Simulation summary

NaInB2C2 [P-3m1, No. 164], 3 GPa; LAK; density of states within about 0.2 eV of the Fermi level: 0.170 states/eV per atom
YScSi2O7 [C2/m, No. 12], C2-ordered, unlike-pair fraction 67%; HSE06; calculated band gap: 6.6 eV
ThGeSe [I4/mmm, No. 139]; PBEsol; energy of formation: -1.3 eV/atom
Cs3BrI2 [C2/m, No. 12]; PET-OMAD-S (machine-learned potential); bulk modulus: 13 GPa
LiCuS [P6_3/mmc, No. 194], (0001) in-plane biaxial strain of +3%; r2SCAN; mean electron mass: 0.19 m_e
Au3La [Fm-3m, No. 225]; PBEsol+SOC; mean Fermi velocity: 6.879 10⁵ m/s
HfZrO4 [Pmmn, No. 59]; B3LYP; calculated smallest direct gap: 6.203 eV
Li2NiFeF7 [Imma, No. 74]; PBE+U; volume: 12 Å³/atom
BaNiSnTe4 [I-4, No. 82]; PBEsol; calculated band gap: 0.0 eV
Bi3As5O12 [P1]; HSE06@PBE; calculated band gap: 3.7 eV
tetragonal SnO; LDA (remark: without LO-TO splitting); top optical phonon: 472 cm-1
PtZnO2 [P4/nmm, No. 129], (001) in-plane biaxial strain of -0.75%; HSE06@PBE; calculated smallest direct gap: 2.243 eV